DFT results

Q: What does GGA-PBE give for the (110) surface of HfZrN2 (P4/mmm) (4.6 Å film)?
A: The work function is 2.77 eV.

Q: What does GGA-PBEsol give for a neutral V(Se) center in rhombohedral PbCdSSe (R3m) (28-atom cell)?
A: The mean outward shift of the defect site's first shell of neighbours is -0.081 Å and the largest shift of a host atom is 0.336 Å.

Task: estimate the GGA-PBEsol result for a neutral V(W) center (site 3 of 3) in tetragonal W₃MoO₁₂ (tungsten molybdenum oxide) (P4) (32-atom cell).
Answer: net spin moment of the cell 2 μB and largest spin moment on one atom 0.299 μB

Task: estimate the GGA-PBE result for orthorhombic TiGeSi (Fdd2).
Answer: volume 15.2 Å³/atom

Task: estimate the GGA-PBEsol result for the (110) cubic Ti-Mg compound TiMg surface (Pm-3m) (14.1 Å film).
Answer: work function 3.63 eV

Q: What does GGA-PBE give for zeta′-Au₅Sn (remark: doubtful)?
A: The density of states within about 0.4 eV of the Fermi level is 0.275 states/eV per atom.

Q: What does PBE+D3(BJ) give for rhombohedral Ga₂TeSe (R-3m) (remark: doubtful: it includes the strain energy of another functional's geometry)?
A: The formation energy is -0.33 eV/atom.

Task: estimate the r²SCAN result for a Ge(Al) center (next to 2 Ag, 6 Al and 4 Cu) in monoclinic Ag-Cu-Al compound AgCuAl₂ (P2/m) (under +2.4% of biaxial strain in the (001) plane (on the ordered crystal's own axes), 6.25% Ge).
Answer: density of states within about 0.4 eV of the Fermi level 0.307 states/eV per atom

Q: What does DFT-LDA give for cubic hafnium oxysulfide (P2₁3)?
A: The volume is 14.6 Å³/atom.

Task: estimate the GGA-PBE result for the (0001) surface of Ni2Ga3 (P-3m1) (9.9 Å film).
Answer: calculated band gap 0.00 eV

Task: estimate the r²SCAN result for monoclinic Cd₁₀SeSTe₈ (Pm).
Answer: mean distance from S to its 4 nearest neighbours 2.643 Å and mean distance from Se to its 4 nearest neighbours 2.735 Å

Q: What does r²SCAN give for tetragonal Pb₄FeRuTa₂O₁₂ (I4/mmm) (remark: doubtful: the cell and its end members may not have kept one structure)?
A: The energy of mixing from Pb2FeTaO6 and Pb2RuTaO6 in the P4/mmm structure is -21.41 meV/atom.

Q: What does r2SCAN+SOC give for a neutral V(Pt) center in trigonal Pt-Pd compound PtPd₂ (P-3m1) (24-atom cell, Pd-rich) (remark: doubtful: it includes the strain energy of another functional's geometry)?
A: The formation energy is 1.02 eV.

Task: estimate the GGA-PBE result for C substituting for N (next to 6 Ti) in HfTi3N4 (P4/mmm) (25% C).
Answer: density of states within about 0.4 eV of the Fermi level 0.345 states/eV per atom

Q: What does r²SCAN give for Si3Sn2Ge (Cm)?
A: The hole mass (harmonic mean over directions) is 0.122 m_e.

Q: What does GGA-PBEsol give for the (110) monoclinic Th₃B₂C₃ surface (P2/m) (5.2 Å film)?
A: The surface energy is 1.15 J/m2.